First-principles data

r2SCAN+rVV10 predicts that a free-standing (100) film of 2 cation layers cut from rutile (P42/mnm) GeO2 (bare) (remark: not checked against measurements; the film left that phase as it relaxed, and what it became depends on the search) has an excess stress per surface in the direction of the 2.88 Å cell edge (positive values tensile) of -2.99 N/m, an excess stress per surface transverse to the 2.88 Å cell edge (positive values tensile) of -1.19 N/m and a per-face excess shear stress magnitude along the 2.88 Å cell vector of 0.00 N/m.